With HSE06, we obtain for interstitial Si near the interface of HfO2/SiO2 on Si(001) (2.2 Å into the amorphous SiO2 from interface 2, the first interface of SiO2 with HfO2, bonded to 4 O at charge +2, bonded to 2 O at charge 0) (remark: one site in one model; includes a wider rearrangement of the stack; the defect moves or rebonds away from this site; not converged with the cell's size; its depth differs with its charge; this method missed its lab check) a transition level above valence band of Si (+2/0) of 0.85 eV, a transition level below conduction band of Si (+2/0) of 0.28 eV, a transition level above valence band of amorphous SiO2 (+2/0) of 4.51 eV, a transition level below conduction band of amorphous SiO2 (+2/0) of 2.96 eV, a transition level above valence band of amorphous HfO2 (+2/0) of 4.04 eV and a transition level below conduction band of amorphous HfO2 (+2/0) of 1.51 eV.
With HISS, we obtain for interstitial O in the SiO2/Si(111) interface region (Δz = 0.6 Å into Si from interface 1, 2 Si bonded in the 0 state, 2 Si in the -2 state) (remark: one site in one model; one charge is only metastable; its rebonding leaves an atom further out short of a bond; its depth differs with its charge; the same calculation in HSE06 missed its lab check) a transition level above valence band of Si (-1/-2) of 1.53 eV.
With TASK, we obtain for interstitial H in the Si3N4/Si(111) interface region (Δz = 5.8 Å into Si from interface 1, 2 Si bonded in the +1 state, 1 Si in the -1 state) (remark: one site in one model; the same calculation in HSE06 missed its lab check) a transition level above valence band of Si (+1/-1) of 0.64 eV.